[DFT (r2SCAN)] zinc blende InP, Ru_In, defect charge of +1 (remark: such values missed their lab check, which had only other elements; one k-point can split like atoms by about 0.3 eV): mean initial-state P 2p binding energy shift of 4 atoms at 2.3 Å from the defect centre, relative to the pristine crystal = 0.70 eV, mean initial-state In 3d binding energy shift of 11 atoms at 4.1 Å from the defect centre, relative to the pristine crystal = 0.27 eV